Simulation summary

With r²SCAN, we obtain for the Rb-Au-In compound RbAu2In2 (space group C2/m, #12) a N(EF) of 0.33 per eV per atom.
With r²SCAN, we obtain for hexagonal MnCoSi a N(EF) of 0.41 per eV per atom.
With r²SCAN, we obtain for EuNiGe2 (europium nickel germanide) (space group Cmcm, #63) a N(EF) of 0.63 per eV per atom.
With r2SCAN+rVV10, we obtain for Rb3PbCe2S6 (rubidium lead cerium sulfide) (space group C2/m, #12) a N(EF) of 0.90 per eV per atom.
Calculations on Sb3Te2Se2 (space group C2/m, #12) with r2SCAN+rVV10 yield a N(EF) of 0.39 per eV per atom.
Calculations on NbCrPd14 (space group P4/mmm) with r²SCAN yield a N(EF) of 1.05 per eV per atom.
Calculations on CaIr12B6 (calcium iridium boride) (space group R-3m, #166) with r²SCAN yield a N(EF) of 0.67 per eV per atom.
With r²SCAN, we obtain for Sr3La2N4 (strontium lanthanum nitride) (space group C2/m, #12) a N(EF) of 0.092 per eV per atom.
Calculations on the La-Ni-Sn compound LaNiSn3 (space group I4mm, #107) with r²SCAN yield a N(EF) of 0.26 per eV per atom.
With r²SCAN, we obtain for Mg7In2 (space group P-31m) a N(EF) of 0.33 per eV per atom.
With r²SCAN, we obtain for the Ca-Mg-In compound CaMgIn (space group P4/nmm, #129) a N(EF) of 0.51 per eV per atom.
With r²SCAN, we obtain for the Y-Mg compound YMg7 (space group Fm-3m, #225) a N(EF) of 0.50 per eV per atom.